Calculated properties

We ran transition-state theory on r2SCAN+rVV10 on the reaction [C3H4F3S]* + Hf(NMe2)4 → NMe2* + [C3H4F3S]Hf(NMe2)3 (Hf(NMe2)4 = tetrakis(dimethylamido)hafnium) at a full inhibitor layer of CF3C2H4SH (bound by CF3C2H4SH → C3H4SF3* + ½ H2; 6.1 per nm²), less one molecule per cell, on bare W(110) slab (1.48 nm² cell, gas at 10 Pa) (remark: not checked against measurements; an inhibitor lifts off the surface, over an unknown barrier; from a constrained structure, not a true saddle; the reference layer relaxed to a lower form; with estimated vibrations) and found that its log₁₀ of the Arrhenius prefactor for the surface reaction starting from the adsorbed state, in s⁻¹, at 250 °C is 8.5 and its log10 of the rate constant from the adsorbed state in s⁻¹ at 250 °C is -58.3.